Formula; Symmetry; Case; Functional; Remark; Seebeck coefficient at 300 K (doping 1e+18 per cm³) [μV/K]; Seebeck coefficient at 300 K (doping 1e+19 per cm³) [μV/K]; Seebeck coefficient at 300 K (doping 1e+20 per cm³) [μV/K]; Seebeck coefficient at 300 K (doping 1e+21 per cm³) [μV/K]
CaAu₂(SO₄)₄; C2/m; p-type transport; r2SCAN + SOC; The holes are so heavy that they may hop rather than move in bands, which the calculation assumes; 766; 568; 369; 162